According to SevenNet-0 (machine-learned potential), rhombohedral LuRhH₆ (space group R3̄m, #166) has a c44 of 17.68 GPa, a ν (Hill average) of 0.373, a polycrystalline P-wave velocity of 4.223 km/s, a shear sound speed (polycrystalline) of 1.901 km/s and a Debye temperature (elastic) of 311.8 K. According to SevenNet-0 (machine-learned potential), trigonal BaZrAs₂O₈ (space group P3̄, #147) has a c44 of 27.68 GPa, a ν (Hill average) of 0.211, a polycrystalline P-wave velocity of 3.860 km/s, a shear sound speed (polycrystalline) of 2.336 km/s and a Debye temperature (elastic) of 301.1 K. According to PET-OMat-S (machine-learned potential), rhombohedral Ga₂Al₃PAs₄ (space group R3m, #160) has a c44 of 36.29 GPa, a ν (Hill average) of 0.245, an empirical-model Hv of 6.175 GPa, a polycrystalline P-wave velocity of 5.528 km/s, a shear sound speed (polycrystalline) of 3.211 km/s and a Debye temperature (elastic) of 372.6 K. According to MACE-MPA-0 (machine-learned potential), tetragonal ZnAg₂TiS₄ (space group I4̄, #82) has a c44 of 23.89 GPa, a ν (Hill average) of 0.356, a polycrystalline P-wave velocity of 4.225 km/s, a shear sound speed (polycrystalline) of 1.996 km/s and a Debye temperature (elastic) of 236.3 K. According to SevenNet-0 (machine-learned potential), hexagonal Au₅In (space group P6̄2m, #189) (remark: doubtful: it relaxed to a cell whose proportions differ from the given one's by over 8%) has a c44 of 5.21 GPa, a ν (Hill average) of 0.463, a polycrystalline P-wave velocity of 2.802 km/s, a shear sound speed (polycrystalline) of 0.736 km/s and a Debye temperature (elastic) of 93.95 K. According to PET-MAD-S 1.6 (machine-learned potential), tetragonal TaTi₂Mo₃ (space group P4/mmm, #123) has a c44 of 28.94 GPa, a ν (Hill average) of 0.394, a polycrystalline P-wave velocity of 4.711 km/s, a shear sound speed (polycrystalline) of 1.968 km/s and a Debye temperature (elastic) of 261.8 K. At the PET-OMAD-S (machine-learned potential) level, hexagonal MgSrCu₂ (space group P6₃/mmc, #194) shows a c44 of 12.89 GPa, a ν (Hill average) of 0.301, a polycrystalline P-wave velocity of 3.733 km/s, a shear sound speed (polycrystalline) of 1.993 km/s and a Debye temperature (elastic) of 235.3 K. At the DFT-LDA level, rhombohedral In₂As₂STe₅ (space group R3m, #160) shows a c44 of 8.45 GPa and a ν (Hill average) of 0.350. At the SevenNet-0 (machine-learned potential) level, tetragonal YGaO₂Se (space group P4mm, #99) shows a c44 of 19.75 GPa, a ν (Hill average) of 0.316, a polycrystalline P-wave velocity of 5.056 km/s, a shear sound speed (polycrystalline) of 2.624 km/s and a Debye temperature (elastic) of 339.0 K. According to MACE-MPA-0 (machine-learned potential), trigonal Nb₄V₂Mo₃ (space group P3̄m1, #164) has a c44 of 84.97 GPa, a ν (Hill average) of 0.392, a polycrystalline P-wave velocity of 5.745 km/s, a shear sound speed (polycrystalline) of 2.419 km/s and a Debye temperature (elastic) of 320.7 K. According to PET-OMAD-S (machine-learned potential), In2Ga5As7 (space group R3m) has a c44 of 27.02 GPa, a ν (Hill average) of 0.277, an empirical-model Hv of 4.690 GPa, a polycrystalline P-wave velocity of 4.326 km/s, a shear sound speed (polycrystalline) of 2.402 km/s and a Debye temperature (elastic) of 275.0 K. At the MACE-MPA-0 (machine-learned potential) level, trigonal InAl₂AsSb₂ (space group P3m1, #156) shows a c44 of 19.27 GPa, a ν (Hill average) of 0.305, an empirical-model Hv of 3.307 GPa, a polycrystalline P-wave velocity of 4.139 km/s, a shear sound speed (polycrystalline) of 2.192 km/s and a Debye temperature (elastic) of 235.8 K.